dried amorphous SiO₂ surface with strained, exposed Si and a free OH density of 1.4 nm⁻², surface Si atom (bonded to 3 O, and to O of the adsorbate; 3.0 Å below the adsorbate-free surface's top heavy atom) beside reacted butanal (inserted into a surface Si-O bond), surface coverage 0.69 nm⁻² | HSE06 ΔSCF on r²SCAN+rVV10 geometries (remark: its lab check passed, but had no case like this; one small patch, and a learned potential made the glass; the surface is metastable, as it has a lower form; other products may be lower) | Si 2p3/2 core-electron binding energy (CEBE) from the adsorbate-free substrate's vacuum level on a scale anchored to one measured line: 108.80 eV | Si 2p3/2 relative binding energy (substrate line set to zero): -0.05 eV